Calculated properties

crystal & symmetry & system & method & result \\
\hline
V$_{2}$Ag$_{2}$MgBaO$_{8}$ & #147 & +0.75% uniaxial strain along [1-100] & r2SCAN meta-GGA & elastic strain energy 0.249 meV atom⁻¹; uniaxial stress (tension positive) 0.780 GPa \\
AlBN$_{2}$ & #160 & -0.8% uniaxial strain along [0001] & DFT (PBEsol) & elastic strain energy 1.080 meV atom⁻¹; uniaxial stress (tension positive) -5.196 GPa \\
delafossite CuYO$_{2}$ & #166 & +2% biaxial strain in the (11-20) plane, other dimensions held & DFT (PBEsol) & elastic strain energy 11.96 meV atom⁻¹; mean in-plane stress σ$_{∥}$ (positive = tensile) 6.094 GPa \\
In$_{3}$AgSb$_{2}$Te$_{2}$ & #115 & +1% biaxial strain in the (001) plane & DFT (PBEsol) & elastic strain energy 1.022 meV atom⁻¹; mean in-plane stress σ$_{∥}$ (positive = tensile) 0.468 GPa \\
RuHfI$_{6}$ & #162 & +1.5% biaxial strain in the (0001) plane & DFT-LDA & elastic strain energy 1.305 meV atom⁻¹; mean in-plane stress σ$_{∥}$ (positive = tensile) 0.391 GPa \\
In$_{5}$AlAs$_{3}$Bi$_{3}$ & #156 & -2% uniaxial strain along [11-20] & r2SCAN meta-GGA & elastic strain energy 2.310 meV atom⁻¹; uniaxial stress (tension positive) -1.120 GPa \\
Al$_{2}$In$_{4}$AsSb$_{5}$ & #156 & +2% biaxial strain in the (0001) plane & AM05 & elastic strain energy 7.408 meV atom⁻¹; mean in-plane stress σ$_{∥}$ (positive = tensile) 1.811 GPa \\
BiLiRb$_{2}$ & #63 & +2% biaxial strain in the (001) plane, other dimensions held & r2SCAN meta-GGA & elastic strain energy 2.939 meV atom⁻¹; mean in-plane stress σ$_{∥}$ (positive = tensile) 0.539 GPa \\
CuGePS & R3m & +1.12% shear strain between [1-100] and [11-20] & HSE06 hybrid DFT & elastic strain energy 0.362 meV atom⁻¹; tangential stress 0.542 GPa \\
rhombohedral barium titanate & - & -1.6% biaxial strain in the (11-20) plane & DFT (PBEsol) & elastic strain energy 5.911 meV atom⁻¹; mean in-plane stress σ$_{∥}$ (positive = tensile) -4.869 GPa \\
HfZrTi2S8 & P3m1 & -3% uniaxial strain along [11-20], other dimensions held & r2SCAN+D3(BJ) & elastic strain energy 9.341 meV atom⁻¹; uniaxial stress (tension positive) -4.938 GPa \\
wurtzite boron phosphide & - & +2% uniaxial strain along [11-20] & PET-OMat-S+D3(BJ) (machine-learned potential) & elastic strain energy 5.245 meV atom⁻¹; uniaxial stress (tension positive) 7.253 GPa \\